{"compound": "MoW3Rh8 intermetallic", "space_group": "P-1", "method": "DFT-r2SCAN", "volume per atom [Å3/atom]": 14.2}